DFT results

Mg10Si3O14F4 (Pnnm, No. 58) by r²SCAN -> band gap pressure coefficient 61.5 meV/GPa, calculated band-gap deformation potential dE_g/d ln V -9.40 eV, calculated aV (lowest direct gap) -9.44 eV, modulus of hydrostatic compression 153 GPa
elpasolite BiNaCs2Cl6 by r2SCAN+rVV10 -> band gap pressure coefficient 14.1 meV/GPa, calculated band-gap deformation potential dE_g/d ln V -0.33 eV, calculated aV (lowest direct gap) -0.65 eV, modulus of hydrostatic compression 23.6 GPa
KH3PO3F (P21/c) by r²SCAN -> band gap pressure coefficient 244 meV/GPa, calculated band-gap deformation potential dE_g/d ln V -3.67 eV, calculated aV (lowest direct gap) -3.76 eV, modulus of hydrostatic compression 15.0 GPa
GaZnLa3Se7 (P6_3, No. 173) by r2SCAN+rVV10 -> band gap pressure coefficient -77.9 meV/GPa, calculated band-gap deformation potential dE_g/d ln V 4.10 eV, calculated aV (lowest direct gap) 2.01 eV, modulus of hydrostatic compression 52.6 GPa